DFT results

formula & symmetry & case & theory & remark & result \\
\hline
tetragonal NaAgGa$_2$S$_4$ & I-42m, #121 & - & HSE06 & - & calculated bandgap energy 2.4 eV \\
full-Heusler MnCo$_2$Sn & - & sheared by +1.12% between the [110] and [001] axes & PET-OMat-S (machine-learned potential) & without LO-TO splitting & highest Γ-point phonon frequency 246 cm⁻¹ \\
cubic LiAg$_2$Si & Fm-3m, #225 & - & r2SCAN+rVV10 & - & ΔH$_f$ -0.1 eV atom⁻¹ \\
trigonal LiScTe$_2$ & P-3m1, #164 & - & MACE-MPA-0 (machine-learned potential) & - & volume 26 A^3/atom \\
monoclinic Mn$_3$FeAu$_2$C$_2$ & Pm, #6 & - & r2SCAN & - & volume 12 A^3/atom \\
cubic Na$_4$Ca$_4$As$_3$P & P-43m, #215 & - & HLE16 & doubtful & directionally averaged hole effective mass (harmonic mean) 4.656 m_0 \\
hexagonal HfPtSi & P6$_3$mc, #186 & - & HSE06 & - & ΔH$_f$ -1.2 eV atom⁻¹ \\
monoclinic HfTaSi$_2$O$_7$ & C2, #5 & - & TM & doubtful: it includes the strain energy of another functional's geometry & ΔH$_f$ -2.6 eV atom⁻¹ \\
RbLiCdO2 & C2/m & - & r2SCAN & without LO-TO splitting & highest Γ-point phonon frequency 510 cm⁻¹ \\
rhombohedral CdZnIn$_4$O$_8$ & R3m, #160 & biaxial ε$_∥$ = +0.8%, (0001) plane & MACE-MPA-0 (machine-learned potential) & - & lowest zone-centre optic mode frequency (negative when imaginary) 74.18 cm⁻¹ \\
KSePS & Cc & - & PBEsol & - & directionally averaged hole effective mass (harmonic mean) 1.564 m_0; arithmetic mean of the Voigt and Reuss shear moduli 5.55 GPa; Hill-averaged Young's modulus 14.42 GPa; maximum phonon frequency at Γ (simulation cell) 548.6 cm⁻¹; Poisson's ratio ν$_H$ in the Hill approximation 0.299; longitudinal sound speed in the polycrystalline material 2.692 km/s \\
trigonal Si$_3$P$_4$ & P31c, #159 & - & r2SCAN+D3(BJ)-ATM & - & calculated bandgap energy 1.0 eV \\
orthorhombic Bi$_4$O$_4$TeS & Cmmm, #65 & - & OFR2 & - & calculated bandgap energy 0.4 eV \\
tetragonal AgGa$_5$S$_4$Se$_4$ & P-42m, #111 & - & BLYP & - & ΔH$_f$ -0.6 eV atom⁻¹ \\
MgAg2GeS4 & I-42m & - & LDA & - & ΔH$_f$ -0.6 eV atom⁻¹ \\
Sn4ZnPbS2Te4 & Cm & - & PET-OMat-S (machine-learned potential) & - & arithmetic mean of the Voigt and Reuss shear moduli 9.60 GPa; Hill-averaged Young's modulus 24.51 GPa; Poisson's ratio ν$_H$ in the Hill approximation 0.277; longitudinal sound speed in the polycrystalline material 2.338 km/s; polycrystalline transverse sound velocity 1.299 km/s; Debye temperature Θ$_D$ from the average sound velocity 135.4 K \\